Computed values

At the optB88-vdW on rev-vdW-DF2 geometries level, an ordered monolayer of the thiol C6H6S (R-SH → RS* + H*, R = phenyl, H* on a surface anion) on bare GeO₂(110) in the rutile structure (remark: not checked against measurements; sensitive to the slab's thickness; a small difference, which magnifies errors) shows a ΔE per added molecule (2.80 → 3.74 molecules/nm², ΔE < 0 favorable) of -0.2 eV.

According to ωB97X-D3(BJ), gas-phase oxidative addition of CH₃CH₂I at Rh(C₂H₄)₂(acac) to form Rh(C₂H₄)₂(C₂H₅)(acac)I (acac: acetylacetonate) has a charge on the rhodium centre in the product by Hirshfeld partitioning of 0.42 e.

At the ωB97M-V//ωB97X-D3(BJ) level, the gas-phase protolysis Nb((CH3)3CN)(N(CH3)2)3 + CH3CH(CH3)OH → Nb(CH3CH(CH3)O)((CH3)3CN)(N(CH3)2)2 + HN(CH3)2 (remark: this method missed its lab check on transition metals' reaction enthalpies) shows a ΔrH(298 K) of -65.1 kJ mol⁻¹, a ΔG_rxn (100 °C, 1 bar) of -64.9 kJ mol⁻¹, a ΔG_rxn (200 °C, 1 bar) of -64.0 kJ mol⁻¹, a ΔG_rxn (300 °C, 1 bar) of -62.8 kJ mol⁻¹ and a ΔG_rxn (400 °C, 1 bar) of -61.6 kJ mol⁻¹.

At the DFT-PBEsol level, a triangular 6-atom Ti island on the (0001) surface of Ti (P63/mmc) (unreconstructed, one layer high on the crystal's own sites, 6×6 cell, bounded by B steps (triangular microfacets)) shows an energy lowering due to structural relaxation of 1.00 eV, an avg. in-island bond length ⟨d⟩ of 2.897 Å and an average height above the clean terrace of 2.07 Å.

At the HSE06 + one-dimensional multiphonon theory level, a vacancy of O next to interstitial H in monoclinic HfO2 (P21/c) (on the O site with 4 Hf neighbours at a mean 2.20 Å, net spin 0 μB at charge -1 and 1 μB at charge -2) (remark: such values missed their lab check badly, and real capture can be far faster) shows an electron capture cross-section σn at 300 K via direct multiphonon emission, defect charge q = -1 before capture of 4.3e-17 cm², an electron capture cross-section σn at 150 K via direct multiphonon emission, defect charge q = -1 before capture of 5.9e-18 cm², an electron capture cross-section σn at 450 K via direct multiphonon emission, defect charge q = -1 before capture of 1.1e-16 cm², a nonradiative electron capture coefficient at 300 K, direct multiphonon emission, for a center initially in charge state -1 of 4e-10 cm³/s and an activation energy of the electron capture cross-section near 300 K, charge state -1 of 0.07 eV.

At the harmonic transition-state theory on r2SCAN+rVV10//rev-vdW-DF2 level, the reaction CH3C(C)CH3* → CH3C(C)CH2* + H* on Al/Ru-terminated RuAl(110) (remark: the same calculation in rev-vdW-DF2 missed its lab check on barriers; the slab's lower magnetic state isn't used) shows a decadic logarithm of the forward rate coefficient in s⁻¹ at 200 °C of 7.1, a decadic logarithm of the forward rate coefficient in s⁻¹ at 300 °C of 8.0, a decadic logarithm of the forward rate coefficient in s⁻¹ at 400 °C of 8.6 and a log10(k_rev/s⁻¹) at 300 °C, per site at unit coverages of 3.9.

According to DFT-r2SCAN, an In atom (bonded to 5 O; to 6 O without the defect; 2.53 Å from the defect) at an O vacancy with two H 2.1 and 4.1 Å away (charge +2; as one H on metal and a hydroxyl; the missing O was bonded to 1 In and 2 Ga; the metals nearest to the vacant site are Ga at 2.4 Å, In at 2.5 Å, Ga at 2.6 Å, In at 3.2 Å and In at 3.3 Å) in amorphous In-Ga-Zn oxide (In:Ga:Zn = 3:2:1) (remark: such values missed their lab check, which had only other elements; a learned potential made the glass; the sign means little, as η is near 1) has a C_Q (e²qQ/h) of ¹¹⁵In of 153 MHz and an asymmetry parameter η of the electric field gradient tensor of 0.98.

At the r2SCAN+rVV10//rev-vdW-DF2 level, the reaction Al(CH3CH(CH2)CH3)(acac)* → Al(acac)* + CH3CH(CH2)CH3* on Al-terminated Ni2Al3(10-11) (acac: acetylacetonate) (remark: the same calculation in rev-vdW-DF2 missed its lab check) shows an activation barrier relative to the adsorbed reactant of 1.19 eV.

At the PBE0-D3(BJ)/SMD//B3LYP-D4 level, OH⁻-induced Si–Si cleavage of Si(SiH₃)₂(OH)-SiH₃ in water (cluster model for Si) (explicit solvation by 4 further H2O, 1 mol dm⁻³ etchant, by an associative mechanism) (remark: this method missed its lab check; the change with temperature is unreliable) shows a per-bond log10 TST rate (rate in s⁻¹) for 1 M etchant at T = 80 °C of 4.9.

According to ωB97M-V//r2SCAN+rVV10, XeF2 adsorbed on fluorinated bixbyite In2O3(111), with 3.4 bridging F per nm² (coverage 0.56 per nm², reacted: split into XeF (on O) and F (on In), 1 Xe-F bond opened) (remark: not checked against measurements; other products may be lower) has a reactive adsorption energy from the gas (negative if exothermic) of -1.05 eV.

At the r2SCAN on r2SCAN+rVV10 geometries level, a slab model of the tetragonal Hf₀.₅Zr₀.₅O₂ (101) surface (P42/nmc, free-standing, 6 cation layers) (indices relative to a 3.6 × 3.6 × 5.2 Å cell, Hf and Zr ordered in alternate planes, without passivation, 1 Mg_Hf and 1 O vacancy per 45 Å² cell, dopants in the slab's central layers) (remark: not checked against measurements; includes the doped film's leaving its phase) shows a magnesium dissolution energy (rock-salt MgO in, monoclinic HfO₂ out) of 0.080 eV per Mg and a magnitude of the doping-induced change in the vacuum-level step of 0.10 eV.

At the HSE06 (relaxed in HSE06) level, one H substituting for O in amorphous In-W-Zn oxide (In:W:Zn = 3:1:2) (averaged over sites, Fermi level at EC, chemical potentials from ½O₂ and ½H₂) (remark: a learned potential made the glass; not checked against measurements; single trapped electrons weren't searched, and may be lower in hybrids; at some sites another trap is over 1 eV lower) shows an energy required to form the defect in charge state -1 of 3.60 eV.